1. GeSe2 (amorphous), reaction Se-Se + HBr → Se-Br + H-Se of one molecule with one Se-Se bond, at one 2.36 Å bond picked as typical, with the attacked Se bonded to 1 Ge and 1 Se, and the leaving Se to 1 Se and 1 Ge at an angle of 101° to the bond: PBE0-D3(BJ) on r2SCAN+rVV10 geometries (remark: a learned potential made the glass) computed Γ-point band gap of the cell before the molecule is introduced 2.36 eV, computed band gap Eg of the simulation cell (Γ point, pre-reactive complex) 2.35 eV, computed transition-state band gap at Γ 1.98 eV, computed band gap Eg of the simulation cell (Γ point, product) 2.34 eV